| crystal | case | functional | remark | result |
|---|---|---|---|---|
| oxygen vacancy near the a-HfO₂/a-SiO₂ interface | within non-crystalline SiO₂, 1.5 Å from interface no. 1 | TASK | one site in one model; a metastable level in HSE06; the same calculation in HSE06 missed its lab check | +2/+1 trap level above the valence band edge of amorphous HfO₂ 3.33 eV; +1/0 trap level above the valence band edge of amorphous HfO₂ 2.49 eV |
| V_O with added N near the a-HfO₂/a-Al₂O₃ interface | within non-crystalline Al₂O₃, 0.1 Å from interface no. 1 | HISS | one site in one model; includes a wider rearrangement of the stack; the same calculation in HSE06 missed its lab check | +2/+1 trap level above the valence band edge of amorphous HfO₂ 2.90 eV; +1/-1 trap level above the valence band edge of amorphous HfO₂ 3.02 eV |